Formula & Symmetry & Functional & Result \\
\hline
BaCdTe2 & Pnma & r2SCAN+rVV10 & mean atomic volume 36.8 Å³/atom \\
PdS2 & R-3m & HSE06+D3 & electronic contribution to the dielectric constant 14.85; minimum optical phonon frequency at q = 0 300 cm⁻¹; ω_max(Γ) with LO–TO splitting 370 cm⁻¹ \\